DFT results

formula & space group & functional & result \\
\hline
potassium lithium copper bromide (KLiCuBr$_{4}$) & P-1, no. 2 & r²SCAN+rVV10 & mean atomic volume 28.9 Å³ per atom \\
lithium cobalt nitride (LiCoN) & Pnma, no. 62 & DFT-r2SCAN & CBM effective mass 1.20 m0 \\